clean monoclinic ZrO2(-111), ordered monolayer of the thiol C11H25NS (R-SH → RS* + H*, R = 11-aminoundecyl, H* on a surface anion), 4.51 molecules per nm², 2 per cell | rev-vdW-DF2 (remark: this kind of calculation missed its lab check; protons moved, so the layer isn't quite the equation's product) | z_max(molecules) − z_max(uncoated surface), excluding H atoms 13.0 Å
bare RuAl(110), ordered monolayer of the phosphonic acid C12H24F3O3P (R-PO(OH)2 → RPO3H* + ½ H2, R = 12,12,12-trifluorododecyl), 3.19 molecules per nm², 2 per cell | rev-vdW-DF2 (remark: this kind of calculation missed its lab check; r2SCAN+rVV10's magnetism here may be an artefact) | z_max(molecules) − z_max(uncoated surface), excluding H atoms 13.0 Å